Calculated properties

## NiFeTa4O12 (Cmmm), at 300 K
r2SCAN+U results
phonon thermal conductivity in the a direction inside one 100 nm grain: 4.5 W/m·K
lattice contribution to the thermal conductivity along b within one grain of size 100 nm: 4.7 W/m·K
c-axis lattice thermal conductivity of a single 100 nm grain: 3.9 W/m·K

## orthorhombic Cu3NbS2Se2 (Cmm2), T = 300 K
r2SCAN results
phonon thermal conductivity in the a direction inside one 100 nm grain: 2.9 W/m·K
lattice contribution to the thermal conductivity along b within one grain of size 100 nm: 2.9 W/m·K
c-axis lattice thermal conductivity of a single 100 nm grain: 2.8 W/m·K

## M'-type O4TaTm, T = 600 K
r2SCAN results
phonon thermal conductivity in the a direction inside one 100 nm grain: 3.0 W/m·K
lattice contribution to the thermal conductivity along b within one grain of size 100 nm: 2.0 W/m·K
c-axis lattice thermal conductivity of a single 100 nm grain: 3.1 W/m·K

## monoclinic INaO6Sr2 (P21/c), T = 300 K
r2SCAN results
phonon thermal conductivity in the a direction inside one 100 nm grain: 1.6 W/m·K
lattice contribution to the thermal conductivity along b within one grain of size 100 nm: 1.3 W/m·K
c-axis lattice thermal conductivity of a single 100 nm grain: 1.8 W/m·K